Simulation summary

Q: What does r²SCAN+U give for Fe5F14 (P-1)?
A: The max. atomic moment is 4.05 μB, the magnetisation μ_0M is 0.20 T and the energetic preference for ferromagnetism over the lowest-lying alternative ordering is -91 meV per magnetic atom.

Task: estimate the r2SCAN result for Gd6IrAu2 (P-62m).
Answer: max. atomic moment 7.48 μB, magnetisation μ_0M 2.38 T, unsigned degree of spin polarisation at E_F 45 % and energetic preference for ferromagnetism over the lowest-lying alternative ordering 22 meV per magnetic atom

Task: estimate the r2SCAN result for Li5Fe3O8 (P2/m).
Answer: max. atomic moment 3.71 μB, magnetisation μ_0M 0.00 T and energetic preference for ferromagnetism over the lowest-lying alternative ordering -90 meV per magnetic atom

Task: estimate the r2SCAN result for BaNiTiSeS2 (Cmcm).
Answer: max. atomic moment 0.35 μB, magnetisation μ_0M 0.01 T and unsigned degree of spin polarisation at E_F 56 %